First-principles data

Formula, Space group, Method, Electron effective mass m* [m_e]
CaAgAs, P63mc, DFT (r2SCAN), 0.06
C32H28Cl4CuN6O2, P-1, r²SCAN+rVV10, 17.00
Y2SiI2, R-3m, r²SCAN+rVV10, 0.35
LiBa4Mo2N7, P2/c, DFT (r2SCAN), 1.30
Li2SrPbSb2, P-3m1, r²SCAN+rVV10, 0.20
CaB2S4, Pbcn, DFT (r2SCAN), 1.40
K2PbMgO4, P2/m, DFT (r2SCAN), 0.39
Ag2Hg7P8Br6, C2/m, DFT (r2SCAN), 0.57
Rb4AuO4, I4/m, DFT (r2SCAN), 9.50
C18H18N4NiO6, P-1, r²SCAN+rVV10, 7.00
CuNi2(SeO3)2Cl2, C2/m, r²SCAN+U+rVV10, 26.00
NiF4, C2/m, r²SCAN+U+rVV10, 2.50